| Crystal | System | Theory | Remark | Singlet–triplet electronic energy gap (ET − ES) [eV] |
|---|---|---|---|---|
| gaseous ReOCl2⁻ | singlet, anion of: dichlorooxorhenium | r²SCAN-D4//ωB97X-D3(BJ) | - | 0.06 |
| gaseous NbO(OMe)2⁻ | singlet, anion of: dimethoxooxoniobium | B2GP-PLYP-D3(BJ)//ωB97X-D3(BJ) | - | 0.55 |
| gaseous CHF=CF⁺ | singlet, cation of: 1,2-difluorovinyl radical | r²SCAN-D4//ωB97X-D3(BJ) | a ground state's spin is unsure | -0.05 |
| gaseous HfF⁺ | singlet, cation of: hafnium monofluoride | B2GP-PLYP-D3(BJ)//ωB97X-D3(BJ) | - | 0.21 |
| gaseous LaF | name: lanthanum monofluoride | ωB97M-V//ωB97X-D3(BJ) | spin-contaminated | 0.22 |
| gaseous Ru(NH2)3⁻ | singlet, anion of: triamidoruthenium | r²SCAN-D4//ωB97X-D3(BJ) | - | 0.63 |
| gaseous RuHCl3 | name: trichlorohydridoruthenium | ωB97M-V//ωB97X-D3(BJ) | a ground state's spin is unsure | 0.08 |
| gaseous Ir(CNMe)⁻ | singlet, anion of: (methyl isocyanide)iridium | ωB97M-V//ωB97X-D3(BJ) | - | 0.47 |